Simulation summary

crystal	space group	theory	slope of Eg versus pressure [meV/GPa]	calculated change in band gap per unit volumetric strain [eV]	volume dependence of the magnetic moment, ∂ln m/∂ln V	K [GPa]
monoclinic BaCoTeO5	C2/c	r2SCAN+U	37.9	-2.74	0.03	72.3